Simulation summary

monoclinic InAl3PAs3 in Pm, #6 by PET-OMAD-S (machine-learned potential) → maximum zone-centre phonon frequency ω_max of the modelled cell 409.9 cm-1
Sb4SeSTe4, sheet by PBEsol → maximum zone-centre phonon frequency ω_max of the modelled cell 222.0 cm-1, alloy formation energy referenced to the corresponding Sb2SeTe2 and Sb2STe2 sheets -0.383 meV/atom
trigonal ZrTe2O8 in P-3m1, #164 by PET-OMAD-S+D3(BJ) (machine-learned potential) → maximum zone-centre phonon frequency ω_max of the modelled cell 947.4 cm-1
CuAg3Cl4 in P-43m by PBE → maximum zone-centre phonon frequency ω_max of the modelled cell 214.7 cm-1, formation energy referenced to the F-43m phases of CuCl and AgCl 2.033 meV/atom
monoclinic Ga2AlInAs2BiSb in Pm, #6 by PBE+D3 → maximum zone-centre phonon frequency ω_max of the modelled cell 312.5 cm-1, formation energy referenced to the Pm phases of Ga2AlInAs2Sb2 and Ga2AlInAs2Bi2 4.495 meV/atom
cubic Be4SeS3 in P-43m, #215 by PET-OMAD-S (machine-learned potential) → maximum zone-centre phonon frequency ω_max of the modelled cell 642.8 cm-1, formation energy referenced to the F-43m phases of BeSe and BeS 12.22 meV/atom
rock-salt RbF in Fm-3m by PBEsol → maximum zone-centre phonon frequency ω_max of the modelled cell 170.7 cm-1
Pb4Te3S in Pm-3m by PET-MAD-S 1.6 (machine-learned potential) → maximum zone-centre phonon frequency ω_max of the modelled cell 68.23 cm-1
cubic Zn3CdS4 in P-43m, #215 by PBE → maximum zone-centre phonon frequency ω_max of the modelled cell 306.8 cm-1
CsK3Cl4 in Pm-3m by PBE → maximum zone-centre phonon frequency ω_max of the modelled cell 158.8 cm-1, formation energy referenced to the Fm-3m phases of KCl and CsCl 32.59 meV/atom, VRH shear modulus G 7.89 GPa, Young's modulus E in the Hill approximation 20.12 GPa, isotropic Poisson ratio (VRH) 0.275, polycrystalline longitudinal sound velocity 3.361 km/s
gray As in R-3m, #166 by AM05 → maximum zone-centre phonon frequency ω_max of the modelled cell 254.6 cm-1
hexagonal GeO2 in P6322, #182 by PBE → maximum zone-centre phonon frequency ω_max of the modelled cell 1030 cm-1
CdZnSeTe in P3m1 by PBEsol → maximum zone-centre phonon frequency ω_max of the modelled cell 192.7 cm-1
Na5Li3O4 in P-43m by MACE-MPA-0 (machine-learned potential) → maximum zone-centre phonon frequency ω_max of the modelled cell 413.8 cm-1
Al3GaP4 in P-43m by GFN1-xTB (tight binding) → maximum zone-centre phonon frequency ω_max of the modelled cell 369.1 cm-1, formation energy referenced to the F-43m phases of GaP and AlP -35.36 meV/atom
cubic Li4ClF3 in Pm-3m, #221 by r²SCAN+D3(BJ)-ATM → maximum zone-centre phonon frequency ω_max of the modelled cell 654.8 cm-1